DFT results

LDA run on LiPd2 (Fd-3m, no. 227), neutral vacant Li site, 24-atom cell, Li-rich (remark: doubtful: it includes the strain energy of another functional's geometry) finished: defect formation energy = 2.76 eV
SG4 run on (001)-oriented Mo2Nb3W surface (Imma, no. 74), 6.8 Å film (remark: doubtful: it includes the strain energy of another functional's geometry) finished: surface formation energy = 3.14 J/m²
PET-OMAD-S (machine-learned potential) run on Ir8SiO15 (R3), close pair (remark: doubtful) finished: pairwise interaction energy ΔE_int (positive = repulsive) = 1.866 eV
HSE03 run on La4Ag3Cu (P4/mmm), (110) surface, 7.8 Å film finished: electron work function = 2.94 eV
r2SCAN run on Hf3Ti4CN6 (R3m) finished: density of states within about 0.4 eV of the Fermi energy = 0.348 states/eV per atom
PBEsol run on CoTi2Zn (P4/mmm, no. 123), Ni dopant on a Zn site, 1 in 8 (remark: doubtful: the cells may be in different spin or electronic states, so their differences needn't come from the stated change) finished: substitutional energy = -0.11 eV
r2SCAN+SOC run on Ba3LaO4 (P-1, no. 2), Cl dopant on an O site (next to 4 Ba and 2 La), 1 in 16 finished: density of states within about 0.4 eV of the Fermi energy = 0.274 states/eV per atom
r2SCAN run on Ba2Sc2O5 (Pbam), Sr substituting for Ba, 1 in 8 finished: a = 5.949 angstrom, unit-cell edge length b = 11.75 angstrom, lattice constant c = 3.988 angstrom, mean dopant–neighbour distance over the 8 closest atoms = 2.774 angstrom, volume change per atom = -0.997 %